Task: estimate the DD-r2SCAN result for La on Al's site next to a vacancy of O in α-Al2O3 in R-3c (net spin 0 μB at charge +2 and 1 μB at charge +1, in a metastable form at charge +2).
Answer: mass-weighted lattice relaxation ΔQ between the +2 and +1 charge states 2.28 amu^½ Å and maximum atomic displacement between charge states +2 and +1 0.19 Å

Q: What does DD-r2SCAN give for Pt on C's site in C in Fd-3m (net spin 2 μB at charge 0 and 3 μB at charge -1, in a metastable form at charge 0)?
A: The mass-weighted lattice relaxation ΔQ between the 0 and -1 charge states is 1.14 amu^½ Å and the maximum atomic displacement between charge states 0 and -1 is 0.10 Å.

Task: estimate the DD-r2SCAN result for a Si(Hf)-V(O) pair in HZO (HfZrO4) in Pc, No. 7 (O position, neighbour shell 2 Hf + 1 Zr averaging 2.11 Å, spin moment 0 μB at q = 0, 1 μB at q = -1, metastable at q = -1) (remark: it has rearranged away from the named sites).
Answer: mass-weighted lattice relaxation ΔQ between the 0 and -1 charge states 2.02 amu^½ Å and maximum atomic displacement between charge states 0 and -1 0.18 Å

Task: estimate the DD-r2SCAN result for N(i) in bixbyite indium sesquioxide (overall spin moment 1 μB when the defect charge is +2, 2 μB when it is +1).
Answer: mass-weighted lattice relaxation ΔQ between the +2 and +1 charge states 7.83 amu^½ Å and maximum atomic displacement between charge states +2 and +1 1.09 Å

Task: estimate the r²SCAN result for an Al(Si)-Ge(Si) pair in quartz (silicon dioxide) in P3221, No. 154 (total spin moment of 2 μB in the +1 charge state and 1 μB in the 0 charge state, with a metastable structure in the +1 charge state) (remark: the pair isn't bound at some charges; one charge would lose its carrier to a band; depends on the cell's size).
Answer: mass-weighted lattice relaxation ΔQ between the +1 and 0 charge states 0.80 amu^½ Å and maximum atomic displacement between charge states +1 and 0 0.07 Å

Q: What does HISS give for a Si(Al)-V(Al) pair in aluminum nitride (AlN) (overall spin moment 3 μB when the defect charge is +1, 2 μB when it is 0) (remark: the spin is unsure)?
A: The mass-weighted lattice relaxation ΔQ between the +1 and 0 charge states is 1.08 amu^½ Å and the maximum atomic displacement between charge states +1 and 0 is 0.10 Å.

Task: estimate the r²SCAN result for a P(C)-H(i) pair in 4H-silicon carbide in P63mc, No. 186 (quasi-cubic (k) C site, total magnetic moment 1 μB for q = +1 and 0 μB for q = 0, metastable configuration for q = +1) (remark: one charge is never the lowest (negative U)).
Answer: mass-weighted lattice relaxation ΔQ between the +1 and 0 charge states 0.86 amu^½ Å and maximum atomic displacement between charge states +1 and 0 0.13 Å

Q: What does HISS give for Cr(Mg) in magnesia (MgO) (overall spin moment 3 μB when the defect charge is +1, 4 μB when it is 0)?
A: The mass-weighted lattice relaxation ΔQ between the +1 and 0 charge states is 1.63 amu^½ Å and the maximum atomic displacement between charge states +1 and 0 is 0.23 Å.

Task: estimate the DD-r2SCAN result for Rh(Ga) in gallium(III) phosphide (GaP) (total spin moment of 2 μB in the 0 charge state and 3 μB in the -1 charge state, with a metastable structure in the 0 charge state).
Answer: mass-weighted lattice relaxation ΔQ between the 0 and -1 charge states 1.82 amu^½ Å and maximum atomic displacement between charge states 0 and -1 0.11 Å

Q: What does r²SCAN give for a Si(As)-V(As) pair in gallium(III) arsenide (GaAs) (overall spin moment 1 μB when the defect charge is +1, 0 μB when it is 0) (remark: one charge is never the lowest (negative U); one charge would lose its carrier to a band)?
A: The mass-weighted lattice relaxation ΔQ between the +1 and 0 charge states is 9.01 amu^½ Å and the maximum atomic displacement between charge states +1 and 0 is 0.80 Å.

Task: estimate the HSE06 result for Zr(i) in monoclinic zirconium oxide in P21/c, No. 14 (overall spin moment 0 μB when the defect charge is +4, 1 μB when it is +3) (remark: an unsure charge correction).
Answer: mass-weighted lattice relaxation ΔQ between the +4 and +3 charge states 1.51 amu^½ Å and maximum atomic displacement between charge states +4 and +3 0.08 Å

Task: estimate the HSE06 result for Ir(Si) in silicon (Si) (overall spin moment 0 μB when the defect charge is +1, 1 μB when it is 0).
Answer: mass-weighted lattice relaxation ΔQ between the +1 and 0 charge states 2.25 amu^½ Å and maximum atomic displacement between charge states +1 and 0 0.13 Å

Q: What does HSE06+D3(BJ) give for an extra oxygen atom in an interstitial position near the boundary between HfO2 (amorphous) and MoS2 (monolayer) (0.1 Å into the monolayer MoS2 from interface 2, bonded to 3 Hf at charge +2, bonded to 3 Hf at charge -2) (remark: one site in one model; one charge is only metastable; includes a wider rearrangement of the stack; the defect moves or rebonds away from this site; its depth differs with its charge; this method missed its lab check; includes rebonding)?
A: The 1D configuration coordinate offset ΔQ, charge states 0/-1 is 11.8 amu^½ Å.

Task: estimate the HISS result for an Al(Ga)-Li(Ga) pair in gallium(III) nitride (GaN) (overall spin moment 2 μB when the defect charge is 0, 1 μB when it is -1).
Answer: mass-weighted lattice relaxation ΔQ between the 0 and -1 charge states 1.92 amu^½ Å and maximum atomic displacement between charge states 0 and -1 0.19 Å

Task: estimate the HSE06 result for the N_O centre near the interface of Al2SiO5-capped GaN(0001) (amorphous Al2SiO5 side of interface 1, 0.8 Å in, GaN Ga face (0001), bonded to 2 Al + 1 Ga) (remark: one site in one model; a metastable level; not converged with the cell's size; this method missed its lab check; includes rebonding).
Answer: 1D configuration coordinate offset ΔQ, charge states +1/0 11.3 amu^½ Å

Task: estimate the r²SCAN result for Cl(O) in cuprite dicopper oxide (total spin moment of 1 μB in the 0 charge state and 0 μB in the -1 charge state, with a metastable structure in the -1 charge state) (remark: it has rearranged away from the named sites; one charge is never the lowest (negative U)).
Answer: mass-weighted lattice relaxation ΔQ between the 0 and -1 charge states 4.14 amu^½ Å and maximum atomic displacement between charge states 0 and -1 0.39 Å

Q: What does r²SCAN give for a H(i)-O(i) pair in monoclinic hafnium dioxide (total spin moment of 1 μB in the -2 charge state and 0 μB in the -3 charge state, with a metastable structure in the -2 charge state) (remark: one charge is never the lowest (negative U); the pair isn't bound at some charges)?
A: The mass-weighted lattice relaxation ΔQ between the -2 and -3 charge states is 3.04 amu^½ Å and the maximum atomic displacement between charge states -2 and -3 is 0.40 Å.

Task: estimate the HISS result for Rh on In's site in zinc-blende InP in F-43m (net spin 2 μB at charge 0 and 3 μB at charge -1) (remark: the spin is unsure).
Answer: mass-weighted lattice relaxation ΔQ between the 0 and -1 charge states 2.49 amu^½ Å and maximum atomic displacement between charge states 0 and -1 0.14 Å

Q: What does HSE06 give for Ag(Zn) in zinc(II) selenide (ZnSe) (overall spin moment 1 μB when the defect charge is 0, 0 μB when it is -1)?
A: The mass-weighted lattice relaxation ΔQ between the 0 and -1 charge states is 2.24 amu^½ Å and the maximum atomic displacement between charge states 0 and -1 is 0.08 Å.

Task: estimate the HSE06 result for an O vacancy near the interface of SiO2 on Si3N4 (model 2) (5.4 Å from interface 1 in a-SiO2, coordinated by 2 Si) (remark: one site in one model; its rebonding leaves an atom further out short of a bond; this method missed its lab check; includes rebonding).
Answer: 1D configuration coordinate offset ΔQ, charge states +2/0 17.4 amu^½ Å

Task: estimate the DD-r2SCAN result for Cr(Sn) in rutile stannic oxide in P42/mnm, No. 136 (overall spin moment 1 μB when the defect charge is +1, 2 μB when it is 0) (remark: the spin is unsure).
Answer: mass-weighted lattice relaxation ΔQ between the +1 and 0 charge states 1.85 amu^½ Å and maximum atomic displacement between charge states +1 and 0 0.10 Å

Task: estimate the DD-r2SCAN result for an Al(Zn)-V(In) pair in IGZO (InGaZnO4) in P2/m, No. 10 (cation-ordered model, 6-fold O-coordinated In site, mean neighbour distance 2.19 Å, spin moment 1 μB at charge +1 and 2 μB at charge 0, higher-energy local minimum at charge +1) (remark: the same atoms are lower as another defect; may be a broken-symmetry spin state; one charge is never the lowest (negative U); the spin is unsure).
Answer: mass-weighted lattice relaxation ΔQ between the +1 and 0 charge states 3.50 amu^½ Å and maximum atomic displacement between charge states +1 and 0 0.22 Å

Q: What does HSE06 give for Zn(Y) in bixbyite yttrium(III) oxide (6-coordinate Y site, mean Y–O bond length 2.28 Å, spin-only moments 3 μB (charge +2) and 2 μB (charge +1), charge +2 in a higher-lying local minimum) (remark: the same atoms are lower as another defect)?
A: The mass-weighted lattice relaxation ΔQ between the +2 and +1 charge states is 2.67 amu^½ Å and the maximum atomic displacement between charge states +2 and +1 is 0.19 Å.

Q: What does HSE06+D3(BJ) give for an O vacancy near the interface of amorphous Al2O3 on monolayer MoS2 (1.5 Å into the amorphous Al2O3 from interface 1, at a site bonded to 3 Al) (remark: one site in one model; one charge is only metastable; includes a wider rearrangement of the stack; not converged with the cell's size; a lower structure may be missing; this method missed its lab check; includes rebonding)?
A: The 1D configuration coordinate offset ΔQ, charge states +2/0 is 14.1 amu^½ Å.